## free-standing (111) slab of polar orthorhombic (Pca21) ZrO2 with 5 cation layers, polar axis: c, adsorbed H2O: 5 per face, cell area: 46 Å²
r2SCAN on r2SCAN+rVV10 geometries results
remark: not checked against measurements; some molecules are loosely bound and turn easily; sensitive to the arrangement of H
vacuum level at the polarization's positive face minus that at its negative face: -2.07 eV

## free-standing (011) slab of polar orthorhombic (Pca21) Hf0.5Zr0.5O2 with 7 cation layers, polar c axis, layer-by-layer Hf/Zr ordering, no adsorbates
r2SCAN on r2SCAN+rVV10 geometries results
remark: not checked against measurements; it may have no barrier to the lower form; only metastable
vacuum level at the polarization's positive face minus that at its negative face: -1.82 eV

## free-standing (101) slab of polar orthorhombic (Pca21) HfO2 with 12 cation layers, polar axis: c, cell area: 36 Å², adsorbed H2O: 3 per face, H⁺ moved from positive to negative face: 1
r2SCAN+rVV10 results
remark: not checked against measurements; some molecules are loosely bound and turn easily; sensitive to the arrangement of H
vacuum level at the polarization's positive face minus that at its negative face: 1.17 eV
change in ionisation energy from the bare film (from the bulk band edge, mean of both faces): -0.36 eV